Calculated properties

Q: What does B3LYP-D4/C-PCM with no outer waters give for Fe(C6H4O2)(OH)(H2O)2⁻ (aq) (distorted trigonal bipyramidal, quintet, ligand bound by 2 phenolic O; ligand, in any protonation state: catecholate)?
A: The shortest bond length from Fe to the ligand's phenolic O is 2.020 Å, the longest bond length from Fe to the ligand's phenolic O is 2.118 Å, the Fe–O(hydroxide) bond distance is 1.951 Å, the length of the shortest Fe–OH₂ bond is 2.199 Å and the longest Fe–water bond distance is 2.294 Å.